Q: What does r²SCAN give for monoclinic BaBiO$_3$ (space group C2/m, #12) ((001) in-plane biaxial strain of +1.5%)?
A: The energy relative to the unstrained cell is 3.860 meV/atom and the mean in-plane stress, positive in tension is 2.662 GPa.

Task: estimate the PBEsol result for Ca$_5$Pt$_4$ (space group C2/m, #12) ((001) in-plane biaxial strain of +2.25%, no out-of-plane cell relaxation).
Answer: energy relative to the unstrained cell 9.606 meV/atom and mean in-plane stress, positive in tension 2.881 GPa